| Compound | Symmetry | Case | Theory | Result |
|---|---|---|---|---|
| cubic HfP | #225 | - | r²SCAN+rVV10 | magnetic moment 0.0 μB per atom |
| rhombohedral ZrW | #166 | - | r²SCAN | density 11.46 g/cm³; energy above competing phases 29 meV/atom; cohesive energy 6.90 eV/atom; states at Fermi level 0.59 per eV per atom |
| trigonal CoSnNbO₆ | #150 | - | r²SCAN+U+rVV10 | formation energy -2.1 eV per atom |
| tetragonal ZrTi₃Mn₄Fe₄ | #115 | - | r²SCAN | volume 14 Å³ per atom |
| monoclinic Mg₂Sc₂Se₅ | #10 | - | r²SCAN+rVV10 | magnetic moment 0.0 μB per atom |
| orthorhombic MoB₂O₆ | #31 | - | HSE06 | calculated band gap 4.1 eV |
| monoclinic DyAl₂PBr₆ | #13 | - | r²SCAN+rVV10 | volume 35 Å³ per atom |
| rhombohedral Ti₃Mo | #166 | double counting: fixed, bands: r2scan, kelvin: 600 | r²SCAN+DMFT at 600 K with a fixed double counting, paramagnetic | paramagnet's gap by DMFT 0.0 eV; mass enhancement by DMFT 1.26; paramagnet's largest lasting local moment along one axis by DMFT 0.42 μB; largest instantaneous local moment along one axis by DMFT 1.74 μB |
| orthorhombic La₁₂CoNiSb₁₀Te₂ | #25 | - | r²SCAN | magnetic moment 0.1 μB per atom |
| HgSnAs2 | I-42d | (101) surface | r²SCAN | surface energy 0.4 J/m² |
| tetragonal NdVSbO | #129 | - | r²SCAN | energy above competing phases 67 meV/atom |
| tetragonal V₃O₄ | #141 | - | HSE06 | formation energy -2.7 eV per atom |
| orthorhombic Y₂RuO₆ | #61 | - | r²SCAN | density 5.43 g/cm³; energy above competing phases 27 meV/atom; cohesive energy 6.11 eV/atom |
| tetragonal ScIn₃Se₆ | #141 | - | r²SCAN+rVV10 | magnetic moment 0.0 μB per atom |
| BiMg2Se3F | P2/c | no spin | r²SCAN+rVV10 | volume 21 Å³ per atom |
| cubic Sn₁₂Ge₅ | #227 | - | r²SCAN | calculated band gap 0.3 eV |